crystal; space group; case; theory; interatomic distance for the most elongated W–W neighbor pair under 12.5% tensile strain [Å]; interatomic distance for the most elongated W–W neighbor pair under 15% tensile strain [Å]; interatomic distance for the most elongated W–W neighbor pair under 17.5% tensile strain [Å]
W; Im-3m, cubic; ordered Li-for-W substitution (1 per 16 W sites), neutral W15Li supercell, space group Pm-3m, uniaxial tension along [100], transverse stresses relaxed; DFT-r2SCAN; 3.593; 3.677; 3.743